According to HSE03, VAsBr [Cmmm] (at p = 3 GPa) has a maximum spin magnetic moment on a single atom of 2.108 Bohr magnetons.
At the DFT (LDA) level, NaCrO2 [C2/m] (+3% biaxial strain in the (001) plane) shows a maximum spin magnetic moment on a single atom of 2.502 Bohr magnetons.